Calculated properties

phonons at Γ and the response to a field (r²SCAN+rVV10) run on LaIr4Sn2GeSb9 [P1], temperature: 300, bands: hse06, carriers: electrons, doping: 19 finished: static dielectric constant used in AMSET = 49.0, polar phonon effective energy ħω_eff = 11 meV
DFT-r2SCAN run on NiPtS2 [I4122] finished: magnetization M = 0.00 μB per atom
strained cells' levels (r²SCAN, without spin-orbit coupling) run on AgAuCuTe6Y3 [P3], temperature: 900, bands: hse06, carriers: holes, doping: 19 finished: hole deformation potential Ξ_h = 2.0 eV
DFT-r2SCAN run on B4Th [P4/mbm] finished: E_f = -0.65 eV atom⁻¹ [experiment: formation enthalpy -52 kcal/mol (tetragonal, D1e type, 298 K)]
r²SCANh run on Mn2NiO6Pb [R-3] finished: calculated energy gap = 2.91 eV
DFT-HSE06 run on Ag2Ga2S3Te [C2] finished: magnetization M = 0.00 μB per atom
DFT-PBEsol run on AuBe2 [I4/mmm] finished: magnetization M = 0.00 μB per atom
DFT (LDA) run on Pd2Zn [I4/mmm] finished: bulk modulus = 200 GPa
DFT-HSE06 run on AgScTe2 [C2/m] finished: calculated energy gap = 0.99 eV
DFT-r2SCAN run on Fe2CoAl [Immm] finished: E_f = -0.24 eV atom⁻¹
DFT-r2SCAN run on FeAl3Si2 [Pbcn] finished: mean atomic volume = 14.2 Å³/atom
DFT-r2SCAN run on BaS7 [C2] finished: mean atomic volume = 28.9 Å³/atom